Calculated properties

Formula  Symmetry  System  Functional  Remark  Result
cubic W  Im-3m, No. 229  interstitial carbon (C(i)) diffusion  RPBE on rescaled r2SCAN geometries  the same calculation in r2SCAN missed its lab check on diffusivities  3D migration energy barrier Em without zero-point correction 1.47 eV; 3D diffusion barrier with r2SCAN zero-point correction 1.43 eV
IrAl  Pm-3m  interstitial O, most stable site, O next to 2 Al and 2 Ir  r2SCAN  the real crystal is probably full of vacancies, unlike this ideal one; rough, from a coarse k-mesh  V_rel 11.9 Å^3
aqueous species In(NH2OH)3(H2O)3³⁺  -  octahedral, singlet, ligand bound by 3 O on N, protonated at amine N ×3; ligand, in any protonation state: hydroxylamine  B3LYP-D4/C-PCM with no outer waters  -  bond length from In to the ligand's O on N 2.172 Å; shortest In–OH2 bond length 2.216 Å; longest In–OH2 bond length 2.223 Å
gaseous AlMe2(PH3)  -  name: dimethyl(phosphine)aluminium  r2SCAN-D4//ωB97X-D3(BJ)  not checked against measurements  first vertical ionization energy 6.15 eV; adiabatic ionization potential 5.40 eV; electron affinity at the fixed neutral geometry 0.15 eV; adiabatic electron affinity EA_ad 0.51 eV; VDE of the anion 0.79 eV
gaseous RuMe  -  name: methylruthenium  ωB97M-V//ωB97X-D3(BJ)  a ground state's spin is unsure  change in cation energy upon geometry optimization from the neutral structure -0.03 eV
Tl-doped Ge (Fd-3m, 3.4×10²⁰ cm⁻³, 0.781 at.% substitutional Tl)  -  neutral dopants in a periodic supercell, undoped r2SCAN lattice parameters, without SOC, CBM taken at L  TASK on r2SCAN geometries  not checked against measurements  ΔE on doping of the lowest split VBM level -0.578 eV; spectral weight of the lowest sublevel of the split valence band edge 9 %; change in energy with doping of the next-to-lowest level arising from valence band edge splitting 0.115 eV; spectral weight of the second-lowest VBM-derived level 90 %
gas-phase dissociative electron attachment e⁻ + Si(OMe)3(OAc) → Si(OMe)3⁻ + OAc  -  -  PBE0-D3(BJ)//ωB97X-D3(BJ)  not checked against measurements  thermodynamic threshold energy at 0 K 3.79 eV
CH3 adsorbed on Ni-terminated δ-Ni2Si(100) (axes b < a < c)  -  -  detailed balance with unit sticking on optB88-vdW//rev-vdW-DF2  the same calculation in rev-vdW-DF2 missed its lab check on binding energies  desorption rate constant at 200 °C, log10(k/s⁻¹) -4.6; desorption rate constant at 300 °C, log10(k/s⁻¹) -0.9; desorption rate constant at 400 °C, log10(k/s⁻¹) 1.7
conversion of the ring species cyclo[C(CH3)CH2CH2CH2CH]* to cyclo[C(CH3)CH2CH2CHCH]* with release of H* onto Ir(111)  -  -  optB88-vdW//rev-vdW-DF2  the same calculation in rev-vdW-DF2 missed its lab check  activation barrier relative to the adsorbed reactant 0.55 eV; ETS relative to the gas-phase reactant -0.86 eV
Ge(100) (2×1) reconstructed surface with every dimer atom capped by one H  -  reaction Ge-H* + SiH3Cl → Ge-Cl* + SiH4, 1.28 nm² surface unit cell, gas-phase pressure of 10 Pa  transition-state theory on r2SCAN+rVV10  this method missed its lab check on sticking probabilities; a lower path may exist  log10 of the net rate per site in s⁻¹ at 150 °C, for this reaction in the absence of competing ones -14.8; log10 of the net rate per site in s⁻¹ at 250 °C, for this reaction in the absence of competing ones -11.6; log10 of the net rate per site in s⁻¹ at 350 °C, for this reaction in the absence of competing ones -9.5; log10 of the net rate per site in s⁻¹ at 450 °C, for this reaction in the absence of competing ones -7.9
C2H5* → C2H4* + H* on Co(0001)  -  -  r2SCAN+rVV10//rev-vdW-DF2  not checked against measurements  ΔEr (each adsorbed species calculated separately) -0.27 eV
dissociative electron capture by gaseous LaH3 to give LaH2 + H⁻  -  -  CCSD(T)//ωB97X-D3(BJ)  not checked against measurements  thermodynamic threshold energy at 0 K 2.18 eV
amorphous In-Ga-Zn-O (In:Ga:Zn = 2:1:3)  -  O atom (bonded to 1 In, 1 Ga and 2 Zn; to 1 Ga and 2 Zn without the defect; 3.71 Å from the defect) at an O vacancy (charge +2; the missing O was bonded to 1 In, 1 Ga and 2 Zn; nearest metals Zn at 1.8 Å, In at 2.1 Å, Zn at 2.5 Å, Ga at 2.7 Å and Zn at 3.1 Å)  r2SCAN  not checked against measurements; a learned potential made the glass; includes a lasting rearrangement of the glass; without the cell's charged background, about 0.2 eV higher per unit of positive charge; with the core hole its sign may differ  initial-state chemical shift of the O 1s binding energy from its mean in the defect-free film 0.51 eV; defect-induced initial-state shift in the O 1s binding energy of the same atom 0.14 eV
amorphous In-Ga-Zn-O (In:Ga:Zn = 1:4:1)  -  O atom (bonded to 2 In, 1 Ga and 1 Zn; 3.62 Å from the defect) at an O vacancy (charge 0; the missing O was bonded to 3 Ga; nearest metals Ga at 1.5 Å, Ga at 1.7 Å, Ga at 2.3 Å, Ga at 3.1 Å and Zn at 3.1 Å)  r2SCAN  not checked against measurements; a learned potential made the glass; with the core hole its sign may differ  initial-state chemical shift of the O 1s binding energy from its mean in the defect-free film 0.11 eV; defect-induced initial-state shift in the O 1s binding energy of the same atom -0.12 eV
reaction PhMe* + O* → cyclo[C(CH2)CHCHCHCHCH]* + OH* on Mo(110)  -  -  r2SCAN+rVV10//rev-vdW-DF2  the same calculation in rev-vdW-DF2 missed its lab check  energy barrier measured from the isolated adsorbed reactants 1.18 eV
a-HfO2 with OH coverage of 6.7 nm⁻²  -  O atom (bonded to H and C; donating an H bond to O) of intact adsorbed acetic acid, adsorbed at an areal density of 0.84/nm²  HSE06 ΔSCF on r2SCAN+rVV10 geometries  its lab check passed, but had no case like this; one small patch, and a learned potential made the glass  O 1s binding energy (referenced to the vacuum level of the adsorbate-free surface, calibrated to one measured line) 538.27 eV; O 1s binding energy shift relative to the substrate peak 3.92 eV
loss of one F atom from adsorbed SiClF to the surface, forming SiCl* and F*, on Si-terminated NbSi2(10-12)  -  -  RPBE//rev-vdW-DF2  not checked against measurements  ΔEr (each adsorbed species calculated separately) -0.24 eV
gas-phase oxidative addition MoCp2 + SiH2Cl2 → Mo(SiH2Cl)Cp2Cl  -  -  ωB97X-D3(BJ)  -  S(TS) − S(separated reactants) at 298 K and 1 bar on the triplet path -184.4 J/(mol K); ZPE term in the triplet-channel enthalpy barrier referenced to infinitely separated reactants 9.0 kJ mol⁻¹
Si–N bond-breaking step in wet etching of silicon nitride by aqueous HF in the presence of H3O⁺ (Si(OH)-NH at one corner of a Si4(NH)6 cage cluster, H at the others)  -  adduct-free direct pathway, 1 M etchant as a preformed complex, 3 added explicit waters  ωB97M-V/SMD//B3LYP-D4  this method missed its lab check  Eel(reactant complex) − Eel(separated reactants) -98.4 kJ mol⁻¹; electronic energy of the transition state relative to the separated reactants (Si-F forms and Si-N breaks) -90.4 kJ/mol; electronic energy of the product complex relative to the isolated reactants -227.1 kJ mol⁻¹
scandium atom replacing tungsten in a free-standing 2H-WSe2 monolayer  -  -  r2SCAN+rVV10  such values missed their lab check  (-1/-2) thermodynamic transition level above the valence band edge 1.64 eV; (-1/-2) thermodynamic transition level below the conduction band edge 0.06 eV; Fermi-level position of the -1/-2 charge-state transition, with the vacuum level as zero -3.71 eV
freestanding (10-10)-oriented film of wurtzite AlN (P63mc, 7 cation layers thick)  -  uncovered surfaces  r2SCAN+rVV10  not checked against measurements  mean cation Bader charge QB in cation layer 1 from the surface, averaged over the upper and lower faces 2.38 e; mean cation Bader charge QB in cation layer 2 from the surface, averaged over the upper and lower faces 2.41 e; mean cation Bader charge QB in cation layer 3 from the surface, averaged over the upper and lower faces 2.42 e; mean cation Bader charge QB in cation layer 4 from the surface, averaged over the upper and lower faces 2.42 e
amorphous Ga2O3  -  Ga atom (neighbours O at 1.87, 1.91, 1.91 and 2.01 Å; H at 1.72 Å; nearest metal Ga at 2.86 Å; 1.72 Å from the defect) at an O vacancy holding one H (charge -1; as H on metal; the missing O was bonded to 3 Ga; nearest metals Ga at 1.8 Å, Ga at 1.9 Å, Ga at 2.4 Å, Ga at 3.3 Å and Ga at 3.6 Å)  LAK on r2SCAN geometries  such values missed their lab check; a learned potential made the glass; metals trap two of the electrons, and in HSE06 such forms are almost never as stable as charge +1  nuclear quadrupole coupling constant C_Q of ⁷¹Ga -15.1 MHz; electric field gradient asymmetry parameter 0.82
a-MoO3 surface (4.1 OH nm⁻²) representing the native oxide of molybdenum  -  reaction [C2H3O2]* + HfCl4 → Cl* + [C2H3O2]HfCl3* at a full inhibitor layer of acetic acid (bound by AcOH + OH* → C2H3O2* + H2O; 4.1 per nm²), 1.46 nm² surface unit cell, gas-phase pressure of 10 Pa  transition-state theory on rev-vdW-DF2//r2SCAN+rVV10  not checked against measurements; a lower path may exist; a structure isn't fully relaxed; a surface atom is drawn up, over an unknown barrier; from a constrained structure, not a true saddle; in the adsorbed product the ligand only bridges to the surface; one patch of a glass that a learned potential made; other bonds change too; the reference layer relaxed to a lower form; with estimated vibrations  log10 of the rate constant of the reverse reaction in s⁻¹ at 250 °C 5.9
[Pt(NH3)3(H2O)]²⁺ complex in water  -  square-planar coordination, spin singlet  B3LYP-D4/C-PCM with no outer waters  -  shortest bond length from Pt to ammonia 2.032 Å; longest bond length from Pt to ammonia 2.068 Å; length of the Pt–O(aqua) bond 2.091 Å